{"compound": "trigonal La2STeH2", "space_group": "P-3m1, No. 164", "method": "GGA-PBEsol", "remark": "doubtful", "harmonic average of the effective mass of holes over crystal directions [m_e]": 0.617}
{"compound": "monoclinic C6H2Br4", "space_group": "P21/c, No. 14", "method": "HSE06+D3(BJ)", "remark": "doubtful", "harmonic average of the effective mass of holes over crystal directions [m_e]": 1.506}
{"compound": "trigonal PbB2O3F2", "space_group": "P31m, No. 157", "method": "DFT-LDA", "remark": "doubtful", "harmonic average of the effective mass of holes over crystal directions [m_e]": 1.706}
{"compound": "monoclinic CdLi2SiS2Se2", "space_group": "Cc, No. 9", "method": "DFT-LDA", "harmonic average of the effective mass of holes over crystal directions [m_e]": 0.848}
{"compound": "CaCdMo2O8", "space_group": "I-4", "system": "on the lattice of SrCaMo2O8", "method": "GGA-PBEsol", "harmonic average of the effective mass of holes over crystal directions [m_e]": 2.394, "50th-percentile optical transition energy [eV]": 6.821}
{"compound": "triclinic C8H8OS2", "space_group": "P-1, No. 2", "method": "r2SCAN+D3(BJ)", "harmonic average of the effective mass of holes over crystal directions [m_e]": 4.538}
{"compound": "tetragonal ZnCd4S5", "space_group": "I-4m2, No. 119", "method": "BEEF-vdW", "harmonic average of the effective mass of holes over crystal directions [m_e]": 0.330, "Hill shear modulus [GPa]": 18.20, "Young's modulus (Voigt–Reuss–Hill average) [GPa]": 49.02, "elastic stiffness c11 [GPa]": 83.43, "elastic stiffness c12 [GPa]": 29.04}
{"compound": "orthorhombic Cs2Te3", "space_group": "Cmc21, No. 36", "system": "-2% [100] uniaxial strain", "method": "r²SCAN", "harmonic average of the effective mass of holes over crystal directions [m_e]": 1.188, "strain energy [meV/atom]": 1.060, "tension-positive uniaxial stress [GPa]": -0.345}
{"compound": "monoclinic Al3Ga2AsSb4", "space_group": "Cm, No. 8", "system": "+2% [010] uniaxial strain, lateral dimensions fixed", "method": "GGA-PBEsol", "harmonic average of the effective mass of holes over crystal directions [m_e]": 0.090, "strain energy [meV/atom]": 3.279, "tension-positive uniaxial stress [GPa]": 1.922}
{"compound": "C6H8O4", "space_group": "P1", "system": "at 4 GPa", "method": "DFT-LDA", "remark": "doubtful", "harmonic average of the effective mass of holes over crystal directions [m_e]": 4.111}
{"compound": "C4H5IN2O", "space_group": "P-1", "system": "-4.5% biaxial strain in the (010) plane", "method": "rVV10", "harmonic average of the effective mass of holes over crystal directions [m_e]": 2.615, "strain energy [meV/atom]": 5.441, "mean in-plane stress σ_∥ (positive = tensile) [GPa]": -1.807}
{"compound": "monoclinic C8H10N2", "space_group": "P21/c, No. 14", "system": "at 8 gigapascals", "method": "r²SCAN", "harmonic average of the effective mass of holes over crystal directions [m_e]": 1.191}
{"compound": "CdI2-type HfSe2", "system": "+3% [1-100] uniaxial strain", "method": "HLE17", "harmonic average of the effective mass of holes over crystal directions [m_e]": 0.317}
{"compound": "hexagonal LiO", "space_group": "P63/mmc, No. 194", "method": "r²SCAN", "harmonic average of the effective mass of holes over crystal directions [m_e]": 3.455, "50th-percentile optical transition energy [eV]": 10.48}
{"compound": "V2MoO8", "space_group": "Cmm2", "system": "+1.5% uniaxial strain along [100]", "method": "r²SCAN", "remark": "doubtful", "harmonic average of the effective mass of holes over crystal directions [m_e]": 1.922}
{"compound": "monoclinic GaZnAgS3", "space_group": "Cm, No. 8", "system": "(001) plane strained biaxially by +1%", "method": "GGA-PBEsol", "remark": "doubtful", "harmonic average of the effective mass of holes over crystal directions [m_e]": 1.105}
{"compound": "orthorhombic Ba2SiS4", "space_group": "Ama2, No. 40", "method": "TM", "harmonic average of the effective mass of holes over crystal directions [m_e]": 1.315}
{"compound": "KSrP", "space_group": "P4/nmm", "method": "AM05", "harmonic average of the effective mass of holes over crystal directions [m_e]": 0.935}
{"compound": "monoclinic Zn3LiKO4", "space_group": "Cm, No. 8", "system": "ε_biax = +1.5% in the (001) plane, all other strains zero", "method": "SG4", "harmonic average of the effective mass of holes over crystal directions [m_e]": 1.064}
{"compound": "tetragonal Ga2Sc3N5", "space_group": "I-4m2, No. 119", "system": "(001) plane strained biaxially by -3.6%", "method": "SCAN+rVV10", "harmonic average of the effective mass of holes over crystal directions [m_e]": 0.890}
{"compound": "trigonal Ag2C2N2TeSe", "space_group": "P3m1, No. 156", "method": "r²SCAN", "harmonic average of the effective mass of holes over crystal directions [m_e]": 0.484}
{"compound": "monoclinic PbGe3O8", "space_group": "C2/m, No. 12", "system": "+0.8% [010] uniaxial strain", "method": "r²SCAN", "harmonic average of the effective mass of holes over crystal directions [m_e]": 1.446, "strain energy [meV/atom]": 0.680, "tension-positive uniaxial stress [GPa]": 2.793}
{"compound": "Ga2Al5P7", "space_group": "R3m", "method": "GGA-PBEsol", "harmonic average of the effective mass of holes over crystal directions [m_e]": 0.344}
{"compound": "rhombohedral CaSiH6", "space_group": "R-3, No. 148", "method": "r²SCAN", "harmonic average of the effective mass of holes over crystal directions [m_e]": 0.774}
{"compound": "monoclinic C4H10Cl2N10Zn", "space_group": "C2/c, No. 15", "system": "at 16 gigapascals", "method": "HISS", "remark": "doubtful", "harmonic average of the effective mass of holes over crystal directions [m_e]": 2.416}
{"compound": "tetragonal Pb4SSe2Te", "space_group": "P4mm, No. 99", "method": "DFT-LDA", "remark": "doubtful: the gap is so narrow that the bands may be inverted", "harmonic average of the effective mass of holes over crystal directions [m_e]": 0.189}
{"compound": "monoclinic C10H2I2O2S2", "space_group": "P21/c, No. 14", "method": "MS-PBEl", "harmonic average of the effective mass of holes over crystal directions [m_e]": 1.505}
{"compound": "SnTe", "system": "freestanding sheet", "method": "DFT-LDA", "harmonic average of the effective mass of holes over crystal directions [m_e]": 0.045}
{"compound": "orthorhombic Ga2Ca2O5", "space_group": "Ima2, No. 46", "system": "(001) plane strained biaxially by -1%", "method": "GGA-PBEsol", "remark": "doubtful", "harmonic average of the effective mass of holes over crystal directions [m_e]": 1.001}
{"compound": "La4AlSiNO8", "space_group": "P21/c", "method": "BLYP", "remark": "doubtful", "harmonic average of the effective mass of holes over crystal directions [m_e]": 3.238}
{"compound": "hexagonal PtS2", "space_group": "P63mc, No. 186", "system": "at the lattice parameters of PbS2", "method": "r2SCAN+rVV10", "harmonic average of the effective mass of holes over crystal directions [m_e]": 1.008, "elastic stiffness c11 [GPa]": 114.4, "elastic stiffness c12 [GPa]": 3.18, "elastic stiffness c13 [GPa]": -7.26, "elastic stiffness c33 [GPa]": -4.42}
{"compound": "InAl6Sb7", "space_group": "R3", "method": "revTPSS", "harmonic average of the effective mass of holes over crystal directions [m_e]": 0.179}